DFT results

| Compound | Space group | Functional | Calculated band gap [eV] |
|---|---|---|---|
| LuTe5 | P4/nmm, #129 | r²SCAN+rVV10 | 0.00 |